Computed values

Calculations on one impact of a neutral 5 eV O atom on bare Cu(111) (incident along the normal, on a line that passes 0.71 Å from Cu at the top and 1.90 Å from Cu at the top, slab at 0 K) with r²SCAN molecular dynamics (remark: not checked against measurements; one trajectory, not a mean) yield a relaxed depth of the O that stays (below the host's highest atom, negative above it) of -1.3 Å and a number of the slab's bonds left broken (between the atoms that remain, after relaxing) of 0.00.

With r²SCAN ΔSCF on HSE06 geometries, we obtain for a Si atom (bonded to 4 Si at 2.34 to 2.36 Å; 3.8 Å from the defect's centre; 6.5 Å into the Si from the other interface) at a Si vacancy (charge -1; spin moment 1 μB; 8.6 Å into the Si from the interface) in a stack of SiO2-on-silicon system with (110) substrate orientation (remark: atoms' shifts narrowly missed their lab check; one small model of the interface; the mean of any spin-split line; the frozen core made Si's shifts 12% too large in test molecules) a core-level Si 2p binding-energy shift (relative to the mean line inside the Si without the defect) of -0.43 eV.

Calculations on a single H substituting for one O in amorphous In–Ti oxide of composition In:Ti = 5:1 (mean over sites) with HISS (remark: a learned potential made the glass; not checked against measurements; leaves out levels buried in the valence band, so may be too shallow; some of its traps are shallow in r2SCAN, and may ionise in a larger cell) yield a filled Kohn-Sham defect level relative to the conduction band minimum (charge -1) of -1.53 eV.

With r²SCAN+rVV10, we obtain for the etch step H2O2(g) → H2O (near the surface, with no covalent bond to it) + O (on a further Ge and its neighbour Si), with the surface's Ge-Si parted (the first reaction of H2O2 near the Si-Si back bond of (*GeH)(*Si)2SiH) on hydrogen-passivated Si0.5Ge0.5(100)-2×1 surface with a single H bonded to every dimer atom (near the site: one Si that starts bonded to Si at 2.35, Ge at 2.38, Ge at 2.40 and Ge at 2.41 Å, 1.22 nm² cell) (remark: not checked against measurements; one random arrangement of the alloy) an adsorption energy before reaction (negative if bound) of -0.31 eV and a reaction energy (from the separated reactants to the product) of -2.14 eV.

With r²SCAN on r²SCAN+rVV10 geometries, we obtain for a surface N atom (bonded to H and 2 Si; level with the adsorbate-free surface's top heavy atom) beside reacted HCl (split into Cl (on Si) and H (on N)) on pristine β-Si3N4(10-10) (coverage 0.76 per nm²) (remark: other products may be lower) a Bader charge of N (ground state) of -1.99 e and a Bader charge of N (with the core hole, counting its charge) of -1.57 e.

With ωB97M-V/SMD//B3LYP-D4, we obtain for the first transition state in the aqueous cleavage of the Si-H bond of SiH-H on an edge of a ten-atom cage cut from silicon and capped with H, as on a (100) face (a cluster model of silicon) by HF2⁻ with NH4⁺ (3 further explicit waters, etchant at 1 mol/L, its parts already together, associative path; at this point: Si-F forms and 2 H transfers) a Si-H Wiberg bond order (bond to the leaving group) of 0.94, an intrinsic atomic orbital charge on the central Si of 0.43 e, an intrinsic atomic orbital charge on the leaving H of -0.13 e and a Si-F Wiberg bond order (forming bond) of 0.17.

Calculations on S_1 on monolayer WS2 with HSE06//r²SCAN+rVV10 (remark: the same calculation in r2SCAN+rVV10 missed its lab check on barriers; assumes that the spin changes freely along the path) yield a hopping diffusion barrier in the easiest direction of 1.457 eV.

With HSE06, we obtain for an interstitial Au atom in α-gallium(III) oxide (R-3c) (remark: a lower state may be missing; spin-orbit coupling matters here, and is left out; less sure for a partly filled d or f shell; a charge may not be stable; the host's gap may be too narrow; the guest may have taken a host atom's site; this method missed its lab check) a transition level above valence band (+3/+2) of 2.30 eV, a transition level below conduction band (+3/+2) of 2.34 eV, a transition level above valence band (+2/+1) of 2.50 eV and a transition level below conduction band (+2/+1) of 2.13 eV.

Calculations on CO* → C* + O* on mixed Ni/Si-terminated NiSi(111) with 8.6 CO/nm² preadsorbed (1.16 nm² cell) with optB88-vdW//rev-vdW-DF2 (remark: the same calculation in rev-vdW-DF2 missed its lab check on clean surfaces' barriers; the layer rearranges into a higher form than its reference, and a lower one may exist; the barrier may be far too high, as the path may not begin at the reactant's lowest pose; the surface itself rearranges) yield an activation barrier from the adsorbed reactant of 1.39 eV.

With r²SCAN+rVV10, we obtain for the Ag(001)/P4mm-PbZr0.5Ti0.5O3(001)/Ag(001) junction in short circuit (16 cation planes thick, ending in (Zr,Ti)O2 below and PbO above, ordered alloy, fcc Ag strained to fit the film, single domain, polarized away from the top interface, planes counted from the interface that the polarization points away from) (remark: not checked against measurements; an interface reacted) a mean cation Bader charge in cation plane 1 of 1.30 e, a mean cation Bader charge in cation plane 2 of 2.44 e, a mean cation Bader charge in cation plane 3 of 1.40 e, a mean cation Bader charge in cation plane 4 of 2.46 e, a mean cation Bader charge in cation plane 5 of 1.40 e and a mean cation Bader charge in cation plane 6 of 2.46 e.

Calculations on Sn on C's site next to a vacancy of C in C (Fd-3m) (charge 0, spin 1, about D3d symmetry, nucleus: C with 3 C at 1.51 Å and 1 Sn at 2.09 Å, with the most spin, mean of 6 alike) with DD-PBE0 on HSE06 geometries yield an isotropic ¹³C hyperfine coupling a of 37.2 MHz, an axial ¹³C hyperfine coupling b (A∥ = a + 2b) of 14.3 MHz and a net spin on the atom (in its Voronoi cell) of 0.240 electrons.

Calculations on the reaction O-H* + O-Ti(NMe2)3* → (O)2Ti(NMe2)2* + HNMe2 (later ligand exchange; following O-H* + Ti(NMe2)4 → O-Ti(NMe2)3* + HNMe2; the grafted Ti is bonded to one O and one OH of the surface) on hexagonal La2O3(0001) hydroxylated to 10.0 OH/nm² (1.20 nm² cell) with r²SCAN+rVV10 (remark: other bonds change too) yield a zero-point correction to the reaction energy (to the separated products) of 0.05 eV.

With r²SCAN+rVV10, we obtain for Pb replacing Al in tetragonal ordered AlSb0.5As0.5 (P-4m2) (an ordered alloy) a Bader charge of the Pb atom (defect charge +1) of 0.43 e and a Bader charge of the Pb atom (defect charge 0) of 0.43 e.

With optB86b-vdW on r²SCAN geometries, we obtain for vacancy-assisted Sc migration in tetragonal tungsten disilicide (I4/mmm) (on W's site, paired with a vacancy of W) (remark: not checked against measurements; an upper bound; activation energies built on it missed their lab check) a migration barrier (within the (001) plane) of 6.42 eV, a upper bound on the migration barrier (in all three dimensions) of 9.28 eV and a top of the highest hop in which the guest moves (above the lowest guest-vacancy pair) of 3.82 eV.

With RPBE on rescaled r²SCAN geometries, we obtain for a free-standing 4.8 nm thick (110) film of tetragonal copper dialuminide (I4/mcm) (45 atomic layers, both faces Al-terminated and cut 1.35 Å above the next Al layer, 300 K, current along [1-1-1]) (remark: not checked against measurements) a ballistic conductance per width (Fermi level shifted by -0.2 eV) of 50.0 G₀/nm, a ballistic conductance per width (Fermi level shifted by -0.1 eV) of 49.3 G₀/nm, a ballistic conductance per width (Fermi level shifted by +0.1 eV) of 48.8 G₀/nm and a ballistic conductance per width (Fermi level shifted by +0.2 eV) of 47.7 G₀/nm.

With PBEsol on HSE06 geometries, we obtain for Se replacing O in monoclinic zirconium dioxide (P2_1/c) (charge +1, spin 1/2, on the O site with 3 Zr at a mean 2.09 Å, about C1 symmetry, nucleus: O with 3 Zr at 2.06 to 2.27 Å, 2.42 Å from the atom with the most spin) (remark: this charge is never the stable one) an isotropic ¹⁷O hyperfine coupling a of -32.1 MHz, an axial ¹⁷O hyperfine coupling b (A∥ = a + 2b) of -32.8 MHz, a quadrupole coupling eQVzz/h of ¹⁷O of -2.11 MHz and a net spin on the atom (in its Voronoi cell) of 0.210 electrons.

Calculations on an O atom (bonded to 2 Ga and 1 Zn; 3.21 Å from the defect) at an O vacancy (charge +2; the missing O was bonded to 2 Ga and 1 Zn; nearest metals Ga at 2.7 Å, Ga at 3.2 Å, Ga at 3.3 Å, Zn at 3.4 Å and Ga at 3.5 Å) in amorphous Ga-Zn-O with Ga:Zn = 1:1 with HSE06 on r²SCAN geometries (remark: such values missed their lab check; a learned potential made the glass; includes a lasting rearrangement of the glass; the sign means little, as η is near 1) yield a quadrupole coupling C_Q of ¹⁷O of -5.23 MHz.

Calculations on a Cl atom (bonded to Mo) of intact adsorbed MoO2Cl2 on adsorbate-free In2O3(111) in the bixbyite structure (coverage 0.56 per nm²) with PBEsol ΔSCF on r²SCAN+rVV10 geometries (remark: its lab check passed, but had no case like this; at best metastable, as a reacted form is lower; less sure, as electrons probably drifted into a level that the hole pulls down) yield a core-level Cl 2p3/2 binding energy (from the vacuum level of the adsorbate-free surface, calibrated to one measured line) of 204.25 eV.

Calculations on a Zn atom (bonded to 4 O at 1.92 to 2.20 Å; 2.9 Å from the defect's centre; 1.8 Å into the amorphous In3GaZn2O8 from the interface) at an In vacancy with added H (charge 0; 1.7 Å into the amorphous In3GaZn2O8 from the interface) in a stack of amorphous Al2O3 on amorphous In3GaZn2O8 with PBEsol ΔSCF on HSE06 geometries (remark: atoms' shifts narrowly missed their lab check; one small model of the interface) yield a core-level Zn 2p binding-energy shift (relative to the same atom without the defect) of 0.08 eV, an initial-state part of the Zn 2p shift (relative to the same atom without the defect) of 0.03 eV and a final-state (screening) part of the Zn 2p shift (relative to the same atom without the defect) of 0.05 eV.

Calculations on an O atom (bonded to 1 In and 2 Ga; 3.66 Å from the defect) at an O vacancy holding two H (charge 0; as two H on metals; the missing O was bonded to 1 In and 2 Ga; nearest metals In at 1.9 Å, Ga at 2.0 Å, Ga at 2.5 Å, Ga at 3.2 Å and Ga at 3.6 Å) in amorphous In-Ga-Zn oxide (In:Ga:Zn = 2:3:1) with r2SCAN (remark: not checked against measurements; a learned potential made the glass; includes a lasting rearrangement of the glass; with the core hole its sign may differ) yield an initial-state O 1s binding-energy shift (relative to its element's mean in the defect-free film) of -0.14 eV and an initial-state O 1s binding-energy shift (relative to the same atom without the defect) of 0.16 eV.

With DD-PBE0 on HSE06 geometries, we obtain for Mg replacing Al next to Ti replacing Al in aluminum nitride (charge -1, spin 1/2, about Cs symmetry, nucleus: Al with 4 N at 1.85 to 1.89 Å, 3.03 Å from the atom with the most spin, mean of 2 alike) a quadrupole coupling eQVzz/h of ²⁷Al of -3.45 MHz and a net spin on the atom (in its Voronoi cell) of 0.004 electrons.

Calculations on the protolytic cleavage of a ligand from YCl3 by (CH3)3CNH2 yielding Y((CH3)3CNH)Cl2 and HCl in the gas phase with collision-limit rate theory on PBE0-D3(BJ)//ωB97X-D3(BJ) (remark: the same calculation in ωB97M-V missed its lab check on rates; no saddle was found, and the real rate may be far lower; the pair may be trapped as a complex) yield a log10 of an upper bound on the rate constant in cm³ molecule⁻¹ s⁻¹ (100 °C, high-pressure limit) of -25.5, a log10 of an upper bound on the rate constant in cm³ molecule⁻¹ s⁻¹ (200 °C, high-pressure limit) of -22.3, a log10 of an upper bound on the rate constant in cm³ molecule⁻¹ s⁻¹ (300 °C, high-pressure limit) of -20.1 and a log10 of an upper bound on the rate constant in cm³ molecule⁻¹ s⁻¹ (400 °C, high-pressure limit) of -18.6.

With r²SCAN+rVV10, we obtain for the band of the symmetric N-C stretch of CH3 bonded to N (3 modes per cell) at the reacting site after the step O-H* + Hf(NMe2)4 → O-Hf(NMe2)3* + HNMe2 on OH-functionalized 4H-SiC(0001) with one group per top-layer Si atom (1.0 nm² cell) (remark: an idealized termination; the product may have lower forms) a harmonic wavenumber of the band's lowest mode of 940 cm-1 and a harmonic wavenumber of the band's highest mode of 971 cm-1.

With r²SCAN on HSE06 geometries, we obtain for Si replacing Hf next to a vacancy on the O sublattice in o-hafnia (Pca2_1) (charge -3, spin 1/2, on the O site with 3 Hf at a mean 2.10 Å, about C1 symmetry, nucleus: O with 1 Si at 1.79 Å and 2 Hf at 2.08 to 2.11 Å, 1.79 Å from the atom with the most spin) (remark: the electron may be partly the host's own) a quadrupole coupling eQVzz/h of ¹⁷O of -3.16 MHz and a net spin on the atom (in its Voronoi cell) of 0.026 electrons.

With HSE06 on r²SCAN geometries, we obtain for an O atom (bonded to 3 In; 3.43 Å from the defect) at an O vacancy holding two H (charge 0; as two H on metals; the missing O was bonded to 3 In and 1 Ga; nearest metals In at 2.1 Å, Ga at 2.2 Å, In at 2.3 Å, In at 2.4 Å and In at 3.3 Å) in amorphous In-Ga-O with In:Ga = 3:1 (remark: such values missed their lab check; a learned potential made the glass) a quadrupole coupling C_Q of ¹⁷O of 4.29 MHz.

With r²SCAN+rVV10, we obtain for a gain peak (mostly the Ge-H stretch of GeH3 bonded to Si; the higher in wavenumber of 2 such) in the infrared difference spectrum (after less before, reacting groups only, field normal to the surface, 20 cm-1 line width) of the step GeH4(g) → GeH3* + H* (at the two atoms of one dimer (bare Si and bare Sn)) on pristine Si(001)(2×1) (2.4 nm² cell) (remark: the product may have lower forms) a harmonic wavenumber of 2138 cm-1.

Calculations on Ga on Al's site next to a vacancy of Al in α-Al2O3 (R-3c) (charge 0, spin 3/2, about C1 symmetry, nucleus: O with 3 Al at 1.85 to 2.06 Å and 1 Ga at 2.05 Å, 2.34 Å from the atom with the most spin) with DD-PBE0 on HSE06 geometries (remark: a state with opposed spins is lower; the ground state is unsure) yield an isotropic ¹⁷O hyperfine coupling a of -11.3 MHz, an axial ¹⁷O hyperfine coupling b (A∥ = a + 2b) of -7.42 MHz, a quadrupole coupling eQVzz/h of ¹⁷O of 3.31 MHz and a net spin on the atom (in its Voronoi cell) of 0.125 electrons.

Calculations on N replacing O in quartz-type germania (net spin 1 μB at charge +2 and 2 μB at charge +1, in a metastable form at charge +1) with HSE06 (remark: it has rearranged away from the named sites; the same atoms are lower as another defect; a lower electronic state was found; the carrier changes its orbital on the way; such barriers missed their lab check, and real ones can be far lower) yield a Marcus capture barrier (electron capture at charge +2) of 0.14 eV, a classical capture barrier from the configuration-coordinate curves (hole capture at charge +1) of 0.21 eV and a Marcus capture barrier (hole capture at charge +1) of 0.09 eV.

Calculations on As replacing Si next to Ga replacing Si in α-quartz silica (P3_221) (charge -1, spin 1/2, about C1 symmetry, nucleus: Si with 4 O at 1.60 to 1.63 Å, 2.96 Å from the atom with the most spin) with HSE06 (remark: this charge is never the stable one; the isotropic part lacks core polarization) yield an isotropic ²⁹Si hyperfine coupling a of 12.8 MHz and an axial ²⁹Si hyperfine coupling b (A∥ = a + 2b) of -0.56 MHz.

With HSE06, we obtain for Au replacing Ga in gallium nitride (charge 0, spin 1, about Cs symmetry, nucleus: Ga with 4 N at 1.94 to 1.95 Å, 3.23 Å from the atom with the most spin) (remark: the ground state is unsure) a quadrupole coupling eQVzz/h of ⁶⁹Ga of 6.85 MHz, a field-gradient asymmetry η of 0.01, a net spin on the atom (in its Voronoi cell) of 0.001 electrons, a net s spin on the atom (in its PAW sphere) of -0.003 electrons, a net p spin on the atom (in its PAW sphere) of -0.004 electrons and a net d spin on the atom (in its PAW sphere) of 0.006 electrons.

With HSE06 ΔSCF on r²SCAN geometries, we obtain for a Zn atom (neighbours O at 1.98, 2.00, 2.08 and 2.14 Å; H at 1.87 Å; nearest metal In at 2.92 Å; 1.86 Å from the defect) at interstitial H (charge -1; as H on metal; nearest metals Zn at 1.9 Å, In at 1.9 Å, Zn at 2.1 Å, Zn at 2.2 Å and In at 3.4 Å) in amorphous In-Ga-Zn oxide (In:Ga:Zn = 2:1:3) (remark: not checked against measurements; a learned potential made the glass; usually not the lowest form at this charge; includes a lasting rearrangement of the glass; without the cell's charged background, about 0.2 eV higher per unit of positive charge) a core-level Zn 2p binding-energy shift (relative to its element's mean in the defect-free film) of 0.01 eV.

Calculations on gaseous Se(OEt)2 (name: diethoxoselenium) with binary-encounter-Bethe (BEB) theory on G0W0 levels//ωB97X-D3(BJ) (remark: this method missed its lab check) yield a peak total electron-impact ionization cross section of 19.4 Å².